Computed values

Q: What does HSE06 give for the complex formed by an oxygen-on-phosphorus substitution and a tellurium-on-phosphorus substitution (OP–TeP) in 3C-gallium monophosphide (charge +1, spin 1/2, about C1 symmetry, nucleus: Ga with 4 P at 2.36 Å, 3.87 Å from the atom with the most spin, the higher in isotropic coupling's size of 2 such) (remark: this charge is never the stable one; the isotropic part lacks core polarization)?
A: The Fermi contact term for ⁶⁹Ga is 110 MHz and the axial hyperfine coupling constant b of ⁶⁹Ga (with A∥ = a + 2b) is 5.16 MHz.

Task: estimate the r2SCAN+rVV10 result for one Se atom on free-standing monolayer 1H-MoS<sub>2</sub> with a double S vacancy spanning both faces at minimum separation (at the penetration transition state) (remark: bonds of the sheet break open).
Answer: distance d from the membrane midplane 0.00 Å, Se Bader charge -0.58 e, magnetic moment of Se inside the projector-augmented-wave sphere 0.07 μB, d<sub>min</sub>(guest Se–sheet Mo) 2.29 Å, maximum displacement of the membrane atoms 0.66 Å and membrane deformation energy 4.26 eV

Q: What does RPBE//r2SCAN+rVV10 give for the etch step (*O)2Si(OH)2 + HF(g) + NH3(g) → (*O)2SiF(OH) + H2O(g) + NH3(g) (HF replacing OH, with NH3 as the proton's relay) on amorphous SiO<sub>2</sub> slab with an areal density of 4.1 OH per nm² (Si site with initial Si–O bond lengths of 1.60, 1.63, 1.64 and 1.64 Å, cell area 1.45 nm²) (remark: not checked against measurements; one patch of a glass that a learned potential made; one site of one small amorphous model; the surface is metastable, as it has a lower form)?
A: The overall reaction energy, separated reactants to separated products is -0.27 eV, the E<sub>rxn</sub> at the best site found, isolated reactants to isolated products is -0.41 eV, the reaction energy from the separated reactants to the adsorbed products, before desorption is -0.18 eV and the total desorption energy of both gaseous products is -0.09 eV.

Task: estimate the r2SCAN ΔSCF on HSE06 geometries result for an As atom (bonded to 2 Ga at 2.52 to 2.57 Å and 1 As at 2.53 Å; 0.0 Å from the defect's centre; 0.7 Å into the GaAs from the interface) at an As dangling bond (backed by two Ga and one As) (charge -1; 0.7 Å into the GaAs from the interface) in a stack of Al<sub>2</sub>O<sub>3</sub> on the As-terminated (001) face of GaAs (remark: atoms' shifts narrowly missed their lab check; one small model of the interface).
Answer: As 3d binding energy shift with respect to the same atom without the defect -1.04 eV

Task: estimate the rev-vdW-DF2 result for the band of the rock of CH3 bonded to three Ru (2 modes per cell) at the reacting site before the step Me* → CH2* + H* (earlier: Me is adsorbed alone) on adsorbate-free Ru(0001) (in-plane cell area of 1.0 nm²) (remark: such values missed their lab check in r2SCAN+rVV10).
Answer: mean harmonic wavenumber weighted by IR intensity 446 1/cm

Q: What does DD-r2SCAN + one-dimensional multiphonon theory with HSE06 coupling give for Si on Al's site next to interstitial H in alpha-Al2O3 in R-3c (net spin 1 μB at charge +1 and 0 μB at charge 0, in a metastable form at charge +1) (remark: one charge is never the lowest (negative U); such values missed their lab check badly, and real capture can be far faster)?
A: The direct multiphonon-emission cross section for valence-band hole capture at 300 K, q = 0 is 3.3e-23 cm².

Q: What does ωB97M-V/SMD//B3LYP-D4 give for the oxidation of the silicon model compound SiH(SiH<sub>3</sub>)<sub>2</sub>–H at the Si–H bond with HO<sub>2</sub>⁻ in water (6 extra explicit H2O, [etchant] = 1 M, multistep oxidation pathway) (remark: this method missed its lab check)?
A: The electronic part (gas phase) of the Gibbs activation barrier at 25 °C is -29.3 kJ/mol, the continuum solvation contribution to the Gibbs energy of activation at 25 °C is 67.3 kJ/mol, the zero-point correction to the Gibbs free energy barrier at 25 °C is 2.3 kJ/mol, the thermal enthalpy contribution to the Gibbs free energy of activation at 25 °C is 3.5 kJ/mol and the −TΔ‡S (25 °C) is 43.8 kJ/mol.

Task: estimate the r2SCAN+rVV10 result for Co substituting for Al at the coincidence interface of Al3Sc(111) with two sheets of graphene (substituting on the most open Al site, one solute atom per 0.87 nm², matched at 3:16 surface cells, rotated by 30°, graphene strained by 1.8% and 1.8%) (remark: not checked against measurements; an idealized interface, with no sites tried inside the graphene).
Answer: energy change on moving the solute from a substitutional site in bulk Al<sub>3</sub>Sc to the segregation site 0.61 eV

Task: estimate the r2SCAN result for an O atom (bonded to 1 Ga and 2 Zn; 3.57 Å from the defect) at an O vacancy (charge +2; the missing O was bonded to 2 Ga and 1 Zn; nearest metals Ga at 2.0 Å, Ga at 2.1 Å, Zn at 2.5 Å, Ga at 3.6 Å and Zn at 3.7 Å) in amorphous Ga-Zn oxide (Ga:Zn = 5:1) (remark: not checked against measurements; a learned potential made the glass; without the cell's charged background, about 0.2 eV higher per unit of positive charge; with the core hole its sign may differ).
Answer: initial-state O 1s core-level binding energy shift relative to the O average in the defect-free film -0.29 eV and ΔE<sub>B</sub>(O 1s, initial state) with respect to the same site in the defect-free cell 0.10 eV

Task: estimate the r2SCAN-D4/SMD//B3LYP-D4 result for the aqueous cleavage of the Si-Si bond of Si(OH)3-SiH2F (a cluster model of silicon) by water (3 further explicit waters, in pure water, associative path) (remark: this method missed its lab check).
Answer: Gibbs free energy of association of the separated reactants into the reactant complex at 25 °C 6.3 kJ/mol, Gibbs free energy of the first transition state (Si-O bond formation) relative to the separated reactants at 25 °C 47.5 kJ/mol, Gibbs free energy at 25 °C of adduct intermediate Int1 referenced to the infinitely separated reactants 40.0 kJ/mol, Gibbs free energy of TS2 (Si–Si cleavage and H transfer) relative to the separated reactants at 25 °C 91.7 kJ/mol, second-intermediate free energy referenced to the free reactants (bond broken, entering group bonded to the centre, 25 °C) 57.3 kJ/mol and G<sub>rel</sub> of the 3rd TS (3 H transfers, T = 25 °C, separated reactants as reference) 49.1 kJ/mol

Task: estimate the r2SCAN ΔSCF on r2SCAN+rVV10 geometries result for a C atom (bonded to 3 H and C; C-C 1.52 Å; one of 2 alike) of intact adsorbed tBuNH2 on Ir(111) surface with a 1/4 ML (2×2) oxygen overlayer in fcc hollow sites (areal coverage of 0.98 per square nanometer) (remark: not checked against measurements).
Answer: core-level C 1s binding-energy shift (relative to C bonded to 3 H and C in gaseous tBuNH2, after adding the adsorbate-free surface's work function) -0.33 eV, initial-state part of the C 1s shift (relative to C bonded to 3 H and C in gaseous tBuNH2, after adding the adsorbate-free surface's work function) 1.37 eV and final-state (screening) part of the C 1s shift (relative to C bonded to 3 H and C in gaseous tBuNH2, after adding the adsorbate-free surface's work function) -1.70 eV

Q: What does PBEsol give for wurtzite BeO with Zn on 8.33% of the cation sites (stress-free, one quasi-random Be44Zn4O48 cell, uniform polarization reversal through the layered hexagonal structure)?
A: The c-axis spontaneous polarization, half the polarization change on switching is 119.2 μC cm⁻².

Q: What does RPBE on r2SCAN geometries give for interstitial Ge in amorphous W<sub>39</sub>Si<sub>23</sub>N<sub>38</sub> (initial guess: largest voids, structure relaxed, mean across sites) (remark: not checked against measurements; a learned potential made the glass; the glass settled further at some sites)?
A: The E<sub>sol</sub> vs. bulk Ge is 0.96 eV.

Task: estimate the r2SCAN result for interstitial H in amorphous In-Sn oxide (In:Sn = 5:1) (remark: a learned potential made the glass; not checked against measurements; the RPA puts such levels lower in energy).
Answer: site-to-site spread (1σ) in the (+1/-1) defect level with only the hydride included in charge state -1 0.25 eV

Task: estimate the r2SCAN + T-matrix and Boltzmann transport result for a copper-on-silicon substitution (CuSi) in 4H-carborundum in P6<sub>3</sub>mc (4H, hexagonal Si site, charge state -2, 1 unpaired electron, defect concentration 1×10²⁰ cm⁻³, free-carrier scattering neglected) (remark: this method missed its lab check on dopants that give free carriers; the defect's scattering is probably a little low; leaves out scattering by the defect's spin or reorientation; rough, as its electronic state depends on the k-points; sensitive to a small gap between the defect's levels).
Answer: average inverse relaxation time for phonon-defect scattering at 2 THz (force-constant change ΔK only) 0.76 ns⁻¹, average inverse relaxation time for phonon-defect scattering at 3 THz (force-constant change ΔK only) 4.3 ns⁻¹, average inverse relaxation time for phonon-defect scattering at 4 THz (force-constant change ΔK only) 17 ns⁻¹, average inverse relaxation time for phonon-defect scattering at 6 THz (force-constant change ΔK only) 150 ns⁻¹, average inverse relaxation time for phonon-defect scattering at 8 THz (force-constant change ΔK only) 180 ns⁻¹ and average inverse relaxation time for phonon-defect scattering at 12 THz (force-constant change ΔK only) 110 ns⁻¹

Task: estimate the ωB97X-D3(BJ) result for the reactant complex of the gas-phase ligand exchange Ru(MeCp)2 + Al(CH3)3 → Ru(MeCp)(CH3) + Al(MeCp)(CH3)2 (singlet).
Answer: separation of the aluminum and carbon atoms between which the reaction forms a bond 2.95 Å and Al–C Mayer BO (bond made in the reaction) 0.05

Task: estimate the r2SCAN+rVV10 on rev-vdW-DF2 geometries result for an ordered monolayer of the sulfonic acid C4H10O3S (R-SO3H → RSO3* + ½ H2, R = butyl) on bare Pt(111) (3.75 molecules per nm², 1 per cell) (remark: this kind of calculation missed its lab check; such changes were mostly too negative).
Answer: work function change upon coating -0.18 eV

Q: What does DD-r2SCAN give for the complex formed by a magnesium-on-aluminum substitution and a vacancy on the aluminum sublattice (MgAl–VAl) in wurtzite aluminium nitride in P6<sub>3</sub>mc (M<sub>tot</sub> = 3 μ_B at q = -1, M<sub>tot</sub> = 2 μ_B at q = -2) (remark: the spin is unsure; the pair isn't bound at some charges; such values missed their lab check)?
A: The luminescence band width at 0 K for capture of an electron by the defect with charge -1 is 0.51 eV and the free-to-bound emission linewidth at 0 K (hole capture in charge state -2) is 0.47 eV.

Task: estimate the r2SCAN result for rock salt GaN with Li on 4.17% of the cation sites and Nb on 4.17% of the cation sites (stress-free, one quasi-random Ga44Li2Nb2N48 cell) (remark: not checked against measurements).
Answer: a 4.236 Å

Q: What does ωB97X-D3(BJ) give for the product adduct in the gas-phase ligand-exchange reaction of AlHCl<sub>2</sub> with SiH<sub>4</sub> to give AlH<sub>2</sub>Cl and SiH<sub>3</sub>Cl (multiplicity: singlet)?
A: The separation of the silicon and chlorine atoms between which the reaction forms a bond is 2.11 Å and the Si–Cl Mayer BO (bond made in the reaction) is 0.93.

Q: What does r2SCAN give for solute Be atoms in tantalum heminitride (Ta<sub>2</sub>N) in P-31m (rich limits from the elemental reference phases or the onset of spontaneous vacancy formation, neglecting secondary compound phases) (remark: this method missed its lab check)?
A: The equilibrium E<sub>a</sub> for Ta-vacancy-assisted diffusion from the ground-state site, Ta-rich is 6.88 eV and the equilibrium activation energy Q for diffusion via Ta vacancies in the N-rich limit, measured from its lowest-energy site is 3.83 eV.

Task: estimate the ωB97M-V/C-PCM//B3LYP-D4 with no outer waters and a literature proton hydration energy result for the loss of H⁺ from [Cd(C<sub>2</sub>H<sub>7</sub>NO)(H<sub>2</sub>O)<sub>4</sub>]²⁺ with uptake of H<sub>2</sub>O, giving [Cd(C<sub>2</sub>H<sub>7</sub>NO)(OH)(H<sub>2</sub>O)<sub>4</sub>]⁺ in aqueous solution (ligand, in any protonation state: ethanolamine) (remark: the same calculation in ωB97M-V/SMD missed its lab check).
Answer: pKa (25 °C) 8.6

Task: estimate the r2SCAN with half a core hole result for an O atom (neighbours Zn at 1.89 Å (which has 4 O), In at 2.12 Å (5 O), Zn at 2.13 Å (5 O), In at 2.32 Å (6 O)) in amorphous In-Zn mixed oxide with a molar In-to-Zn ratio of 2:1 (melt-quench model no. 7, without defects, 1 eV smearing, energy calibration from the experimental ZnO peak position) (remark: not checked against measurements; a learned potential made the glass).
Answer: cross section at the 1st of 3 maxima in the O K-edge NEXAFS spectrum 1.12 Mb, peak absorption cross section at the oxygen K edge (2nd peak out of 3) 1.11 Mb and maximum cross-section of the 3rd of 3 peaks in the O K-edge absorption spectrum 0.45 Mb

Q: What does LAK on r2SCAN geometries give for bulk InSb (F-43m) in which 1.56% of the antimony sites are occupied by nitrogen (impurity density 2.3×10²⁰ cm⁻³) (periodically arranged neutral impurities, cell dimensions from r2SCAN+rVV10 for the undoped crystal, no spin-orbit interaction) (remark: not checked against measurements; the doped cell is a semimetal)?
A: The relative conduction band velocity at E<sub>F</sub> assuming one electron per dopant (doped over undoped, with the dopant-array band-folding correction) is 0.96, the spectral weight of the unfolded conduction band at the level corresponding to one electron per dopant is 87 %, the N-derived fraction of the conduction band (CB) at the nominal Fermi level for one electron per impurity is 0.6 % and the host CB weight on the substitution site before doping (at E<sub>F</sub> for one electron per dopant) is 0.8 %.

Q: What does r2SCAN give for the complex formed by a carbon-on-oxygen substitution and an yttrium-on-hafnium substitution (CO–YHf) in o-hafnium(IV) oxide in Pca2<sub>1</sub> (charge +1, at a 3-fold site of O, C1 symmetry, local vibrational mode: the only one) (remark: its lab check passed, but had no case like this)?
A: The harmonic isotopic shift Δν relative to ¹²C on ¹³C labeling of the defect's C atom is -30.4 1/cm.

Task: estimate the r2SCAN with half a core hole result for an O atom (neighbours Zn at 2.03 Å (which has 4 O), In at 2.16 Å (5 O), In at 2.17 Å (6 O), In at 2.31 Å (5 O)) in amorphous InGaZnO<sub>4</sub> generated with a cooling rate of 3 K/ps (melt-quench model no. 7, without defects, 1 eV smearing, energy calibration from the experimental ZnO peak position) (remark: not checked against measurements; a learned potential made the glass).
Answer: O K-edge XANES peak cross-section (only peak) 1.13 Mb

Task: estimate the r2SCAN on HSE06 geometries result for the complex formed by a carbon-on-oxygen substitution and a fluorine-on-oxygen substitution (CO–FO) in baddeleyite (zirconium(IV) oxide) (charge 0, spin 1/2, on the O site with 4 Zr at a mean 2.21 Å and the O site with 3 Zr at a mean 2.09 Å, about C1 symmetry, nucleus: C with 4 Zr at 2.20 to 2.27 Å, part of the defect and with the most spin) (remark: this charge is never the stable one).
Answer: net unpaired spin inside the atomic Voronoi polyhedron 0.669 electrons

Q: What does ωB97X-D3(BJ) give for the gas-phase silylation Co(acac)2 + SiHCl<sub>3</sub> → Co(SiCl<sub>3</sub>)(acac) + Hacac, with Hacac as the enol form of acetylacetone (Hacac: acetylacetone (enol), acac: acetylacetonate)?
A: The quartet-path activation entropy (298 K, 1 bar) relative to the isolated reactants is -160.4 J/(mol K) and the zero-point contribution to the activation enthalpy from separated reactants, quartet path is -6.6 kJ/mol.

Q: What does PBEsol give for a Sn monomer on Rh(100) (remark: the same calculation in r2SCAN+rVV10 missed its lab check on metal adatoms)?
A: The ΔE<sub>ads</sub> from the free atom (negative = exothermic) is -5.622 eV.

Task: estimate the r2SCAN result for an O atom (bonded to 2 In and 1 Ga; 2.94 Å from the defect) at interstitial H (charge -1; as a hydroxyl; nearest metals Ga at 2.4 Å, Ga at 2.5 Å, Ga at 2.6 Å, Ga at 2.6 Å and In at 2.8 Å) in amorphous In-Ga oxide (In:Ga = 1:2) (remark: not checked against measurements; a learned potential made the glass; metals trap two of the electrons, and in HSE06 such forms are almost never as stable as charge +1; includes a lasting rearrangement of the glass; without the cell's charged background, about 0.2 eV higher per unit of positive charge; with the core hole its sign may differ).
Answer: initial-state O 1s core-level binding energy shift relative to the O average in the defect-free film -0.18 eV and ΔE<sub>B</sub>(O 1s, initial state) with respect to the same site in the defect-free cell -0.13 eV

Q: What does HSE06 give for the complex formed by a beryllium-on-boron substitution and a silicon-on-boron substitution (BeB–SiB) in h-boron nitride in P6<sub>3</sub>/mmc (at the measured lattice, charge +1, spin 1/2, about C1 symmetry, nucleus: B with 3 N at 1.43 to 1.45 Å, 1.45 Å from the atom with the most spin) (remark: in a test radical the isotropic part was over 25% off the all-electron value)?
A: The smallest-magnitude ¹¹B A-tensor principal component is -13.3 MHz, the middle ¹¹B hyperfine tensor eigenvalue (ordered by magnitude) is -20.8 MHz, the largest-magnitude principal value of the ¹¹B hyperfine tensor is -24.8 MHz and the core-polarization correction to the ¹¹B Fermi-contact hyperfine coupling is 3.70 MHz.

Q: What does ωB97M-V/SMD//B3LYP-D4 give for the first-formed intermediate of Si-Si bond scission in Si(SiH<sub>3</sub>)(OH)<sub>2</sub>-SiH<sub>3</sub> (cluster model of silicon) by OH⁻ in aqueous solution (4 further explicit waters, etchant at 1 mol/L, associative path; at this point: adduct)?
A: The Wiberg bond index of the Si–Si bond to the leaving group is 0.89, the intrinsic atomic orbital (IAO) charge on the Si center is 1.12 e and the leaving Si atom charge (IAO) is 0.27 e.